First-principles data

monoclinic InGa$_2$N$_2$Sb (#8) | DFT-r2SCAN | formation enthalpy: -0.1 eV atom⁻¹
tetragonal ZrMo$_2$N$_3$ (#129) | mBEEF | formation enthalpy: -0.7 eV atom⁻¹
monoclinic LaScO$_3$ (#11) | DFT-r2SCAN | formation enthalpy: -3.7 eV atom⁻¹
Sr4GeSn (R-3m) | SCAN (remark: doubtful: it includes the strain energy of another functional's geometry) | formation enthalpy: -0.6 eV atom⁻¹
cubic NbMo$_2$ (#227) | DFT-HSE06 | formation enthalpy: 0.1 eV atom⁻¹
trigonal Pb$_2$HgS$_2$Se (#164) | PET-OMAD-S (machine-learned potential) | formation enthalpy: -0.4 eV atom⁻¹
monoclinic HfGeO$_4$ (#12) | DFT-HSE06 (remark: doubtful) | formation enthalpy: -2.6 eV atom⁻¹
tetragonal Au$_2$AlBSe$_4$ (#82) | DFT-r2SCAN | formation enthalpy: -0.3 eV atom⁻¹
CaLaNS (R3m) | PET-MAD-S 1.6 (machine-learned potential) | formation enthalpy: -2.0 eV atom⁻¹
GaAlAsN (R3m) | DFT (LDA) (remark: doubtful: it includes the strain energy of another functional's geometry) | formation enthalpy: -0.5 eV atom⁻¹
MgCdZn2Te4 (R3m) | r²SCAN+D3(BJ) | formation enthalpy: -0.6 eV atom⁻¹
rhombohedral Ta$_2$W$_4$Mo (#166) | rVV10 | formation enthalpy: -0.1 eV atom⁻¹
orthorhombic AgGaC$_4$P$_2$N$_2$ (#35) | DFT-PBEsol | formation enthalpy: 0.8 eV atom⁻¹
Ti2SbP (P63/mmc) | optB86b-vdW | formation enthalpy: -1.0 eV atom⁻¹
monoclinic Mg$_6$Te$_5$S (#6) | PBEsol+D3 (remark: doubtful: it includes the strain energy of another functional's geometry) | formation enthalpy: -0.9 eV atom⁻¹
orthorhombic Mg$_3$Hf$_3$Ir$_3$In$_2$Ga (#44) | PET-OMAD-S (machine-learned potential) | formation enthalpy: -0.4 eV atom⁻¹
tetragonal Na$_2$AlGaTe$_4$ (#121) | r²SCAN+D3(BJ)-ATM | formation enthalpy: -0.8 eV atom⁻¹
tetragonal MgZn$_3$Zr$_4$Bi$_4$ (#107) | optB86b-vdW (remark: doubtful: it includes the strain energy of another functional's geometry) | formation enthalpy: -0.3 eV atom⁻¹
tetragonal In$_2$SeBr$_4$ (#139) | DFT-PBEsol | formation enthalpy: -0.5 eV atom⁻¹
tetragonal Na$_2$BaSrSb$_2$ (#115) | DFT-HSE06 | formation enthalpy: -0.9 eV atom⁻¹
BeZn5Se6 (P3m1) | DFT-PBEsol | formation enthalpy: -0.7 eV atom⁻¹
HfSi2GeO8 (Cmmm) | DFT (LDA) | formation enthalpy: -2.9 eV atom⁻¹
tetragonal TaNbWMo (#99) | DFT-HSE06 | formation enthalpy: -0.1 eV atom⁻¹
YZr2Rh (P4mm) | DFT-HSE06 (remark: doubtful: it relaxed to a cell whose proportions differ from the given one's by over 8%) | formation enthalpy: -0.5 eV atom⁻¹